r2SCAN on r2SCAN+rVV10 geometries run on bare NiSi(010), in the setting Pnma, whose b is the shortest axis, reacted octafluorocyclobutane (split into C4F6 (with no bond to the surface) and 2 × F (on Si)), coverage 0.89 per nm² (remark: the thin slab distorts; the surface is metastable, as it has a lower form; other products may be lower) finished: Φ (with adsorbate) = 4.91 eV
r2SCAN+rVV10 run on α-cristobalite SiO2(101) with 4.9 single silanols per nm², band of the O-H stretch of weakly hydrogen-bonded OH bonded to Si (the higher in wavenumber of 2 such; 4 modes per cell) at the reacting site after the step O-H* + MoOCl4 → O-MoOCl3* + HCl, 1.6 nm² cell (remark: such values missed their lab check in r2SCAN+rVV10; the product may have lower forms) finished: intensity-weighted mean harmonic frequency = 3749 cm^-1, harmonic vibrational frequency upon H-to-D isotopic substitution = 2731 cm^-1
HSE06 run on tetragonal (P42/nmc) HfO2 with Zr on 25% of the cation sites, stress-free, one quasi-random Hf24Zr8O64 cell (remark: the same calculation in r2SCAN+rVV10 missed its lab check; functionals disagree widely) finished: εr^S (static, mean) = 71.1, lowest principal static dielectric constant at constant strain = 17.5, intermediate principal clamped static permittivity ε^S = 97.4, largest principal low-frequency dielectric constant, clamped (fixed strain) = 98.3
r2SCAN+rVV10 run on cobalt (0001) surface with a quarter of its top-layer atoms replaced by zirconium (remark: the added element's arrangement is assumed) finished: electron work function = 3.1 eV
transition-state theory on r2SCAN+rVV10 run on W(110) with 8.0 F per nm² on its terrace, etch step *WOF3 + *F → WOF4(g) (the W is an adatom, and takes F from the terrace), 1.13 nm² cell (remark: not checked against measurements; the products lie above the transition state) finished: log10(k/s⁻¹) for barrier crossing at 25 °C = -3.0, log10(k/s⁻¹) for barrier crossing at 250 °C = 3.5, log10(k/s⁻¹) for barrier crossing at 600 °C = 7.0
PBE0-D3(BJ) run on the gas-phase reaction Ag(iPr-amd) → Ag + iPr-amd, iPr-amd: N,N'-diisopropylacetamidinato finished: shortest Ag-N distance to the leaving ligand in the reactant = 2.246 Å, longest Ag–N distance to the leaving group in the reactant = 2.257 Å, sum of Wiberg-Mayer bond orders to the leaving ligand = 0.66, Q_Bader(L), L = leaving ligand, reactant geometry = -0.54 e, ΔE_elec for dissociation into unrelaxed fragments = 214 kJ mol⁻¹
r2SCAN-D4//ωB97X-D3(BJ) run on the gas-phase dissociation LaCl2(SH) → LaCl2 + SH (remark: not checked against measurements) finished: bond dissociation energy (BDE) at 0 K = 3.89 eV
r2SCAN with a full core hole run on low-density a-InGaZnO4 model with ρ = 4.75 g·cm⁻³, O atom (neighbours Zn at 1.96 Å (which has 4 O), In at 2.11 Å (5 O), In at 2.13 Å (5 O), Zn at 2.32 Å (4 O)), defect-free, quenched sample 3, 1 eV broadening, energy scale calibrated to ZnO's measured peak (remark: not checked against measurements; a learned potential made the glass) finished: absolute height of the 1st of 2 peaks in the oxygen K-edge absorption spectrum = 1.03 Mb, O K-edge absorption cross section at the 2nd of 2 peaks = 0.36 Mb
HISS + one-dimensional multiphonon theory with HSE06 coupling run on baddeleyite-type hafnium oxide, Ta interstitial defect, net spin 1 μB at charge +2 and 0 μB at charge +1 (remark: other routes probably dominate; near or past the s-wave limit, so it only shows fast capture; such values missed their lab check badly, and real capture can be far faster) finished: direct NMP electron capture cross section, 300 K, charge state +2 = 1.2e-15 cm²
RPBE run on Si substituting for Mo at the coincidence interface of tetragonal MoSi2(110) with bcc Ta(110), one antisite atom per 1.06 nm², matched at 3:7 surface cells, rotated by 24.7°, Ta strained by 1.4% and -3.1% (remark: the same calculation in r2SCAN missed its lab check; an idealized interface, with no sites tried inside the Ta; the conductor would break within itself first) finished: Rice-Wang change in the work of separation per antisite atom, antisite on the Ta fracture surface (negative if embrittling) = -1.60 eV
r2SCAN+rVV10 run on clean Ru(0001), C atom (bonded to H, C and S, and to Ru of the surface; one of 2 alike) of intact adsorbed thiophene, coverage 0.99 per nm² (remark: at best metastable, as a reacted form is lower) finished: bonded C–H distance = 1.08 Å, d(C–C) = 1.43 Å, bonded C–S distance = 1.81 Å, C–Ru bond length to the surface = 2.14 Å, height above the topmost non-hydrogen atom of the adsorbate-free surface = 2.2 Å
r2SCAN run on (Ga, V) co-doped monoclinic ZrO2 (P21/c) with 6.25% Ga and 6.25% V on the cation sites, stress-free, one quasi-random Zr28Ga2V2O64 cell (remark: not checked against measurements) finished: mean high-frequency relative permittivity = 4.98
scalar-relativistic MP2 run on pair of neutral La and Lu atoms in vacuum, lowest electronic state found, relative to the separate atoms (remark: not checked against measurements; far from CCSD(T), as second order isn't enough) finished: interaction energy at a separation of 1.6 Å = 22.37 eV, interaction energy at a separation of 1.8 Å = 9.118 eV
r2SCAN run on polar orthorhombic (Pca21) ZrO2 with Si on 6.25% of the cation sites, (001) film at -2% biaxial strain, one quasi-random Zr30Si2O64 cell, uniform polarization reversal with the polar and spacer layers swapping roles (remark: the same calculation in r2SCAN+rVV10 missed its lab check; real films switch at far lower fields) finished: ideal coercive field from the steepest point of the switching energy profile, forward = 6.9 MV/cm, Ec (intrinsic, max. path slope, backward) = 9.9 MV/cm
PBE0-D3(BJ)//ωB97X-D3(BJ) run on bond breaking in a free AsS molecule to give neutral As and S atoms (remark: not checked against measurements) finished: bond dissociation energy (BDE) at 0 K = 4.00 eV
r2SCAN on r2SCAN+rVV10 geometries run on Si(100)-p(2×2) (clean, buckled dimers), C atom (in C2H5; bonded to 3 H and C) of reacted GaEt3 (split into C4H10Ga (on Si) and C2H5 (on Si)), coverage 0.85 per nm² (remark: other products may be lower) finished: ground-state partial charge on C from Bader analysis = 0.06 e, q_Bader(C) with the core hole (hole charge included) = -1.12 e, core-hole-induced increase in the adsorbate's Bader electron count (overestimates CT) = 0.14
r2SCAN + defect scattering theory run on cobalt disilicide (Fm-3m, #225), Ir incorporated on the Si sublattice (remark: not checked against measurements) finished: Δρ0/c in the dilute limit = 26.6 μΩ cm per at.%
ωB97M-V//r2SCAN+rVV10 run on amorphous Si3N4 with 4.3 NH2 and 4.3 NH per nm², carrying the product of N-H* + Ru(EtCp)(dmpd) → N-Ru(EtCp)* + Hdmpd, reaction Ru(EtCp)* + H2 → RuH* + EtCpH, 1.16 nm² cell (remark: not checked against measurements; its edge-sharing tetrahedra may be unusually reactive; one patch of a glass that a learned potential made; the precursor's own reaction is doubtful; the reference surface relaxed to a lower form; the slab has a lower form; the surface rearranged as it relaxed) finished: ΔE_rxn (separated reactants → adsorbed products) = 0.60 eV, reaction energy to the fully separated products, referenced to the separated reactants = 2.99 eV, E_des of the gaseous product = 2.38 eV
HSE06 on r2SCAN geometries run on amorphous gallium zinc oxide with an atomic Ga:Zn ratio of 2:1, H atom (of a hydroxyl; nearest O at 0.984 and 1.91 Å; its O has Ga at 1.85 Å (which has 4 O), Ga at 1.97 Å (4 O)) at interstitial H (charge -1; as a hydroxyl; nearest metals Ga at 2.5 Å, Ga at 2.5 Å, Zn at 2.9 Å, Ga at 3.0 Å and Ga at 3.2 Å) (remark: such values missed their lab check, which had only other elements; a learned potential made the glass; metals trap two of the electrons, and in HSE06 such forms are almost never as stable as charge +1; includes a lasting rearrangement of the glass) finished: ²H QCC (C_Q) = 0.237 MHz, η (EFG) = 0.09
PBEsol run on wurtzite AlN doped with Hf (6.25% of cation sites), charge-compensated by cation vacancies (2.08% of cation sites), (0001) film at -3% biaxial strain, one quasi-random Al44Hf3N48 cell, single domain (remark: not checked against measurements) finished: e33 = 1.16 C/m², e31 = -0.74 C/m², e15 = -0.58 C/m², e31,f piezoelectric coefficient of a substrate-clamped film = -1.09 C/m²
harmonic transition-state theory on optB88-vdW//rev-vdW-DF2 run on the reaction AlHI2* → AlHI* + I* on Mo(110) (remark: the same calculation in rev-vdW-DF2 missed its lab check on barriers; an adsorbate has partly split) finished: log10 of the backward rate constant in site⁻¹ s⁻¹ at 300 °C and unit coverages = 9.4
harmonic transition-state theory on rev-vdW-DF2 run on SiI2(a) → SiI(a) + I(a) on the Si-terminated (112) face of the tetragonal polymorph of MoSi2 (remark: this method missed its lab check on barriers) finished: log10 of the reaction probability per incident gas molecule at 300 °C = 0.0
HSE06 run on substitutional nitrogen impurity (N_O) in amorphous Ga2O3, at an O site originally bonded to Ga at 1.82 Å, Ga at 1.87 Å, Ga at 2.16 Å (remark: a learned potential made the glass; not checked against measurements, and a related check on crystals missed; one site in one model) finished: transition level (+/-) above Ev = 1.79 eV
r2SCAN+rVV10 run on freestanding ZrO2 membrane with (110) faces and 4 cation layers, derived from the centrosymmetric Pbcn polymorph, indexed on a 5.0 × 5.6 × 5.2 Å cell, with 2 H2O taken up on each face per 39 Å² cell (remark: not checked against measurements; the Pbcn crystal isn't quite a minimum; it may have no barrier to the lower form; sensitive to the arrangement of H; only metastable; the k-mesh can miss a band edge) finished: average ionization potential of the two surfaces = 6.64 eV, electron affinity χ (two-surface average) = 1.94 eV, calculated band gap (counting any surface states) = 4.7 eV